When a free-standing 1.21 nm diameter [110] nanowire of OsAl in Pm-3m, No. 221 (wire stoichiometry Al18Os18, 36 atoms in the 1D unit cell) is calculated with r2SCAN, the share of the bulk's bonds lost in the ideal cut (bonds of up to 3.12 Å) is 22 % and the share of undercoordinated atoms in the ideal cut is 67 %. We ran PBEsol on a free-standing 1.74 nm diameter [110] nanowire of CoAl in Pm-3m, No. 221 (wire stoichiometry Al42Co42, 84 atoms in the 1D unit cell) and found that its share of the bulk's bonds lost in the ideal cut (bonds of up to 2.93 Å) is 15 % and its share of undercoordinated atoms in the ideal cut is 48 %. When a free-standing 1.15 nm diameter [100] nanowire of Al3Hf in I4/mmm (D022 structure, 24 atoms per repeat, as Al18Hf6) is calculated with r2SCAN, the share of the bulk's bonds lost in the ideal cut (bonds of up to 3.33 Å) is 26 % and the share of undercoordinated atoms in the ideal cut is 75 %. We ran r2SCAN on a free-standing 0.61 nm diameter [2-1-10] nanowire of Ti in P63/mmc (5 atoms per repeat) and found that its share of the bulk's bonds lost in the ideal cut (bonds of up to 3.45 Å) is 43 % and its share of undercoordinated atoms in the ideal cut is 100 %. We ran r2SCAN on a free-standing 0.43 nm diameter [2-1-10] nanowire of Al3Ir in P6_3/mmc, No. 194 (wire stoichiometry Al3Ir, 4 atoms in the 1D unit cell) and found that its share of the bulk's bonds lost in the ideal cut (bonds of up to 3.06 Å) is 57 % and its share of undercoordinated atoms in the ideal cut is 100 %.